1. reduced-density amorphous InGaZnO4 (ρ = 5.53 g cm⁻³), O atom (neighbours Ga at 1.83 Å (which has 3 O), In at 2.18 Å (5 O), In at 2.19 Å (5 O); 2.8 Å from the defect) at an O vacancy holding one H (charge 0; as H on metal; the missing O was bonded to 1 In and 2 Ga; nearest metals Ga at 1.6 Å, In at 2.1 Å, Ga at 2.4 Å, In at 3.5 Å and Zn at 3.5 Å): r2SCAN (remark: a learned potential made the glass; this form is never the stable one in HSE06) s-channel spin population in the atom's projector augmented-wave sphere 0.010 electrons, p-orbital spin population in the atom's PAW sphere 0.145 electrons